Computed values

Na2TlBiSe4 (space group P2/m); r2SCAN+rVV10; effective hole mass parallel to b: 0.48 m0; hole effective mass at 17° from the normal to the bc plane: 0.89 m0; effective hole mass along a direction tilted 17° from the c axis: 3.2 m0
CaIn2La (space group P4/mmm); r2SCAN meta-GGA; lightness (L*): 84; CIELAB red-green coordinate a*: -3; b* value: 3; chroma C*: 4